Au (Fm-3m, No. 225), V on Au's site at the top of the slip by 1/6[11-2] on (111) by RPBE on r2SCAN geometries (remark: not checked against measurements) => ΔE_seg (site adjacent to the fault plane, nearest position, negative = segregation favored) 0.098 eV, E_seg at the most stable site near the fault, negative for binding 0.005 eV
gaseous Si(nPr)F2⁻, singlet, anion of: difluoro(propyl)silicon by ωB97X-D3(BJ) => r(Si-C) (center to ligand) 1.946 angstrom, r(Si-F) (center to ligand) 1.692 angstrom, angle subtended at Si by C and F 97 degrees, angle between two Si–F bonds 97 degrees
Cu atom occupying an Ti site in amorphous Ti47N33O20, averaged over sites by RPBE on r2SCAN geometries (remark: not checked against measurements; a learned potential made the glass; only 2 sites gave a value; sites were chosen for an easy hop of the host's atom) => E_b(solute–V_Ti), neighbouring pair, positive for attraction 0.12 eV
Mo(110) (clean surface), reaction Mo(NtBu)2(NMe2)2 → Mo(NtBu)2(NMe2)* + NMe2* (Mo(NtBu)2(NMe2)2 = bis(tert-butylimido)bis(dimethylamido)molybdenum) at a full inhibitor layer of ethanol (bound by EtOH → C2H5O* + ½ H2; 5.9 per nm²), 1.54 nm² periodic slab model by optB88-vdW//r2SCAN+rVV10 (remark: not checked against measurements; an unconfirmed saddle; its electronic state is in doubt; the inhibitors move aside, over an unknown barrier) => transition-state level, with the zero of energy at the separated reactants 2.26 eV, energy barrier with respect to the adsorbed state 3.24 eV, shift of the transition-state energy by the inhibitor, inhibited less uninhibited surface, each at its best site 6.28 eV
reaction of H3O⁺(aq) with the SiGe model cluster Si(GeH3)(OH)2-GeH3 that hydrolyzes the Si–Ge bond, 3 extra explicit H2O, [etchant] = 1 M, direct route, no adduct by ωB97M-V/SMD//B3LYP-D4 (remark: this method missed its lab check; probably too high, as the hydronium must stay beside the bond; ωB97M-V's barriers for Ge and SiGe are far above those from measured etch rates) => gas-phase electronic contribution to ΔG‡ at 25 °C 201.4 kJ mol⁻¹, implicit-solvent correction to the activation free energy at 25 °C -150.7 kJ mol⁻¹, ZPE contribution to ΔG‡ at 25 °C 10.7 kJ mol⁻¹, thermal enthalpy term in the activation free energy at 25 °C -7.4 kJ mol⁻¹, −TΔS contribution to ΔG‡ at 25 °C 69.8 kJ mol⁻¹
fcc Ir(100) under a thin melt-quenched Ru layer, layer of 27 atoms per nm², mean of 2 samples, 118 Å² surface cell by PBEsol + Boltzmann transport (remark: the same calculation in r2SCAN missed its lab check; a learned potential made the layer; so thin a layer can crystallize, which makes the result depend on the cell) => 1 - p (0 for a specular surface) 0.442, (ρ − ρ_bulk)·d per surface of a thick film 3.25 μΩ cm nm
O at the Σ5 (310)[001] symmetric tilt grain boundary in fcc Rh, 1.09 solute atoms per nm² by PBEsol (remark: the same calculation in r2SCAN missed its lab check) => minimum segregation energy over all sites, relative to the most stable bulk Rh site (negative if bound) -1.53 eV
the gas-phase dissociative ionization e⁻ + HfHCl2 → HfHCl + Cl⁺ + 2 e⁻ by r2SCAN-D4//ωB97X-D3(BJ) (remark: not checked against measurements) => thermochemical threshold at 0 K 18.57 eV
gaseous MoF4 by r2SCAN-D4//ωB97X-D3(BJ) (remark: the singlet is spin-contaminated, so the true gap may be twice this) => singlet energy relative to the triplet 48.9 kJ mol⁻¹
hcp Re (P6_3/mmc, No. 194) by r2SCAN + spin-orbit coupling (remark: not checked against measurements; the lattice has imaginary phonons at 295 K in one or more functionals) => Sharvin conductance per unit area through the (0001) plane 1.04 ×10¹⁵ S/m², Sharvin conductance per unit area through the (10-10) plane 0.917 ×10¹⁵ S/m², Sharvin conductance per unit area through the (11-20) plane 0.916 ×10¹⁵ S/m², Sharvin conductance per unit area through the (10-11) plane 0.938 ×10¹⁵ S/m², orientation-averaged ballistic conductance per unit area 0.947 ×10¹⁵ S/m²
excess chlorine atom in a-Ti37Al27C36, strongest binding site per cell, averaged across cells by r²SCAN (remark: a most stable site has a host atom moved to another place, and a lower one may have been missed; a learned potential made the glass) => distance from Cl to the nearest host atom 2.40 Å, coordination number of Cl 4
TiF4(ad) + Al(N(CH3)2)3(ad) → TiF3(ad) + Al(N(CH3)2)3F(ad) on Al3Ti(110) (Al-terminated) by r2SCAN+rVV10//rev-vdW-DF2 (remark: the same calculation in rev-vdW-DF2 missed its lab check; only an estimate, as no saddle converged) => activation barrier with respect to the separately adsorbed reactants 1.48 eV
amorphous phase of In-Ga-Zn-O with 1:4:1 cation stoichiometry, Ga atom (neighbours O at 1.87, 1.88, 1.91 and 1.93 Å; nearest metal In at 2.76 Å; 2.37 Å from the defect) at an O vacancy (charge +1; the missing O was bonded to 1 In, 2 Ga and 1 Zn; nearest metals In at 2.1 Å, Ga at 2.4 Å, Zn at 2.6 Å, Ga at 2.8 Å and Zn at 3.2 Å) by LAK on r2SCAN geometries (remark: not checked against measurements; a learned potential made the glass; the isotropic part lacks core polarization; this form is never the stable one in HSE06) => isotropic average Tr(A)/3 of the ⁶⁹Ga hyperfine tensor 321 MHz, principal hyperfine parameter A_ii(⁶⁹Ga), smallest by absolute value 293 MHz, ⁶⁹Ga hyperfine tensor eigenvalue of second-largest magnitude 299 MHz, principal ⁶⁹Ga HFCC (largest in magnitude) 371 MHz
Lu-doped rocksalt Al0.75Sc0.25N with 12.5% of the cation sites substituted, no applied stress, one SQS realization with cell contents Al30Sc12Lu6N48 by r2SCAN+rVV10 (remark: this method missed its lab check) => total energy difference with respect to the wurtzite phase 143.7 meV per formula unit
fluorinated (010)-oriented beta-phase Ga2O3, fluorine areal density 11.6×10¹⁴ cm⁻², ligand transfer F* + Hhfac → hfac* + HF, which hands hfac to a top Ga atom (originally bonded to 3 F and 2 O), in-plane supercell area: 1.37 nm2 by HSE06-D3(BJ)//r2SCAN+rVV10 (remark: not checked against measurements; the surface is metastable, as it has a lower form) => initial-state adsorption energy E_ads (negative values indicate binding) -1.26 eV, energy of the separated products relative to the separated reactants -0.47 eV, E(adsorbed products) − E(separated reactants) -1.15 eV, desorption energy of the product molecule 0.67 eV, overall reaction energy for the lowest-energy surface structure found, separated reactants to separated products -0.59 eV
zinc-blende AlP (F-43m), interstitial Mo by DD-RSH-CAM (remark: a lower state may be missing; less sure for a partly filled d or f shell; a charge may not be stable; this method missed its lab check) => (3+/2+) CTL above the VBM 0.15 eV, (3+/2+) CTL below the CBM 2.34 eV
gas-phase dissociation GeMeF → GeMe + F by r2SCAN-D4//ωB97X-D3(BJ) (remark: not checked against measurements) => D_0 5.44 eV
W(110) (clean surface), Si2Cl6 adsorbed on a full inhibitor layer of aniline (bound by aniline → C6H6N* + ½ H2; 2.0 per nm²), supercell area 1.48 nm², p_gas = 10 Pa by transition-state theory on rev-vdW-DF2//r2SCAN+rVV10 (remark: not checked against measurements; with estimated vibrations) => log10 of the equilibrium site occupancy (fraction of sites) by the intact molecule at 400 °C, neglecting reactions 0.0
cubic BAs (F-43m), Mo on B's site, charge +1, 2 unpaired electrons, no free-carrier scattering, 1e20 defects/cm³ by PBEsol (partly with r2SCAN force constants) + T-matrix and Boltzmann transport (remark: the same calculation in r2SCAN missed its lab check on dopants that give free carriers; leaves out scattering by the defect's spin or reorientation; from a small supercell, whose images affect the defect strongly) => κ_lat(200 K) 141 W/(m K), κ_lat(400 K) 96.9 W/(m K), κ_lat(600 K) 78.8 W/(m K)
clean (100) surface of TiN, reaction Mo(C6H6)2 → C12H11Mo* + H* (by C-H scission, with the H going to the surface's N), 1.16 nm² periodic slab model by RPBE//r2SCAN+rVV10 (remark: not checked against measurements; a structure isn't fully relaxed) => adsorbed-product state energy with respect to the isolated reactants 1.57 eV
the reaction Al(acac)(CH3)* → Al(CH3)* + acac* on Al/Ni-terminated NiAl(110), acac: acetylacetonate by rev-vdW-DF2 (remark: DFT didn't follow the whole path) => Al-O separation at the saddle point for the dissociating bond 2.55 angstrom, imaginary frequency of the transition state (magnitude, rigid slab) 69 cm^-1, q_Bader(ads) at the TS -0.26 e, ΔZPE‡ (forward) -0.04 eV
H-covered Ge(001)-2×1, strained by +1.5% in its plane, reaction H* + H* → H2(g) (recombinative desorption) at the two atoms of one dimer (Ge-H and Ge-H), 2.64 nm² cell by transition-state theory on rev-vdW-DF2//r2SCAN+rVV10 (remark: r2SCAN+rVV10 missed its lab check on barriers) => log₁₀ of the first-order rate constant for barrier crossing at 300 °C, in s⁻¹ -1.2, log₁₀ of the first-order rate constant for barrier crossing at 400 °C, in s⁻¹ 1.0, log₁₀ of the first-order rate constant for barrier crossing at 500 °C, in s⁻¹ 2.7
first transition state in the aqueous oxidation of the Si-Si bond of SiH2(OH)-SiH(SiH3)2 (a cluster model of silicon) by H2O2, 3 further explicit waters, etchant at 1 mol/L, multistep oxidation; at this point: Si-O forms and H transfer by ωB97M-V/SMD//B3LYP-D4 => Wiberg bond index (WBI) for the Si-Si bond to the departing group 0.90, intrinsic atomic orbital partial charge on the central silicon atom 0.91 e, IAO-derived partial atomic charge on the Si being displaced -0.05 e, Wiberg bond order of the Si–O bond being formed 0.34
polar dissociation of an isolated CoO2 molecule to CoO⁺ and O⁻ by electron impact by ωB97M-V//ωB97X-D3(BJ) (remark: not checked against measurements; a ground state's spin is unsure; spin-contaminated) => thermochemical threshold at 0 K 10.54 eV
HCl on 1 ML OH-capped 4H-SiC(0001) (one OH atop each top Si), intact molecule, surface coverage 1.02 nm^-2 by RPA@PBEsol//r2SCAN+rVV10 (remark: not checked against measurements; an idealized termination) => adsorption energy, defined as E(adsorbate/surface) − E(surface) − E(free adsorbate) -0.19 eV
ZnInGaO4 (R3m, No. 160), B substituting for Zn, under the most favourable growth conditions for the dopant, Δμ_B = -2.19 eV and Δμ_Zn = -0.21 eV relative to the elemental phases by r2SCAN with HSE06 band edges (remark: not checked against measurements) => E_form at the VBM (q = +1) -1.26 eV, formation energy ΔE_f with the Fermi level at the center of the bandgap 0.26 eV
Ru(0001) (clean surface), reaction [C2H3O2]* + MoO2Cl2 → Cl* + [C2H3O2]MoO2Cl* at a full inhibitor layer of acetic acid (bound by AcOH → C2H3O2* + ½ H2; 7.6 per nm²), less one molecule per cell,, supercell area 1.57 nm², p_gas = 10 Pa by transition-state theory on r2SCAN+rVV10 (remark: not checked against measurements; from a constrained structure, not a true saddle; the adsorbed precursor is ionized, so this holds only at about one per cell; the product can fall back, so it assumes a further step that takes 1 s; the top may be a constrained point on the way into the layer; with estimated vibrations) => log10 of the net rate per site in s⁻¹ at 250 °C, ignoring competing reactions -5.0, log10 of the net rate per site in s⁻¹ at 400 °C, ignoring competing reactions -6.9, log10 of the net rate per site in s⁻¹ at 550 °C, ignoring competing reactions -8.1
O_i defect in amorphous In-Ga-Zn oxide, cation ratio In:Ga:Zn = 4:1:1, charge -1, with O bonded to In at 2.13 Å, In at 2.22 Å, In at 2.33 Å, In at 2.37 Å by r²SCAN (remark: a learned potential made the glass) => AIM charge q(O) of that atom -1.10 e
CH3CCH2 on Ni/Si-terminated NiSi(111) with 13.0 preadsorbed Si atoms per nm², periodic surface cell of 1.16 square nanometres by rev-vdW-DF2 (remark: this method missed its lab check on clean surfaces) => formation energy relative to CH4(g) and H2(g) 1.56 eV, adsorption energy relative to that on the clean surface (positive = destabilized) 0.20 eV
Pt(111) (clean surface), reaction MoCl5 → MoCl4* + Cl* at a full inhibitor layer of 3-hexyne (bound by hexyne → C6H9* + ½ H2; 3.0 per nm²), supercell area 1.67 nm², p_gas = 10 Pa by transition-state theory on r2SCAN+rVV10 (remark: not checked against measurements; a surface atom is drawn up, over an unknown barrier; an unconfirmed saddle; each molecule is taken to wait as the bound ion; the adsorbed precursor is ionized, so this holds only at about one per cell; with estimated vibrations) => Arrhenius activation energy for reaction from the adsorbed state (400 °C) 2.43 eV, log10(ν / s⁻¹) of the reaction out of the adsorbed state at 400 °C 11.9, log k (base 10, k in s⁻¹) for the surface reaction from the adsorbed state at 400 °C -6.3, log10 of the forward turnover frequency in s⁻¹ at 400 °C, neglecting the reverse reaction -7.4
cerium-doped tetragonal-phase ZrO2 (P42/nmc), doping level 6.25% of cation sites, polar-phase (001) in-plane lattice, ε_∥ = +2%, this phase in its lowest-energy epitaxial orientation, single quasirandom Zr30Ce2O64 supercell by r2SCAN+rVV10 (remark: the tetragonal cell is distorted, and is tetragonal only on average) => mean Born dynamical charge of Ce 5.48 e, mean Born dynamical charge of Zr 5.25 e, mean Born dynamical charge of O -2.63 e
dried amorphous SiO2, with strained, exposed Si and 1.4 free OH per nm², Cl atom (in AlCl2; bonded to Al; accepting an H bond from O) of reacted AlCl3 (split into AlCl2 (on O) and Cl (on Si)), coverage 0.69 per nm² by r2SCAN+rVV10 (remark: one small patch, and a learned potential made the glass; the surface is metastable, as it has a lower form; other products may be lower) => d_Cl-Al 2.12 angstrom, H···A contact length of the accepted hydrogen bond (D = O) 2.21 angstrom, vertical position with respect to the top non-H surface atom prior to adsorption 0.8 angstrom